reaction Ir(CH2CHCHCH2)(Cp)* + O* → Ir(CH2CHCHCH2)* + cyclo[CH(O)CHCHCHCH]* on Ir(211) by harmonic transition-state theory on optB88-vdW//rev-vdW-DF2 (remark: the same calculation in rev-vdW-DF2 missed its lab check on barriers; the path may rise further; only an estimate, as no saddle converged) → log10 of the backward rate constant in s⁻¹ (300 °C, per site at unit coverages) -14.1
beta-Ga2O3, Ti_Ga–V_O pair, CN(Ga site) = 6 O at 2.00 Å on average, CN(O site) = 4 Ga at 2.01 Å on average, total moment 1 μ_B in the +2 charge state and 0 μ_B in the +1 charge state, using the metastable structure of the +1 charge state by r2SCAN meta-GGA (remark: one charge is never the lowest (negative U); it has rearranged away from the named sites; the pair isn't bound at some charges) → mass-weighted displacement ΔQ between the charge states (+2/+1) 12.33 amu^½ Å, largest displacement of an atom between the charge states (+2/+1) 1.37 Å